Computed values

TS for H penetration into the Si/Ti-terminated Ti5Si3(0001) surface, H coverage 2.1 × 10¹⁴ cm⁻², lowest-energy adsorption site ↔ lowest-energy subsurface site no deeper than 2.15 Å by rev-vdW-DF2 → lower transverse-mode frequency of hydrogen in the rigid-lattice approximation 1015 cm-1, vibrational wavenumber of H in the frozen host (upper of two modes normal to the path) 1023 cm-1